Ag, substitutional Re (ReAg), 1 in 27 by SCAN+rVV10 => spin polarisation of the electronic states near the Fermi level -19.40 %
Cu3Au-type Sc$_3$In, neutral In vacancy (VIn), 32-atom cell by DFT-LDA => D(E) averaged from about 0.4 eV below to about 0.4 eV above E$_F$ 1.570 states/eV per atom
V$_2$Sn$_3$S$_{10}$ (space group C2/m), ultrathin sheet, 1 layer by r²SCAN+D3(BJ) => total magnetic moment per atom 0.13 μ_B/atom
MnFe$_4$Ni$_5$(110) slab (space group P4/m), 7.8 Å film by DFT (PBEsol) => work function 4.27 eV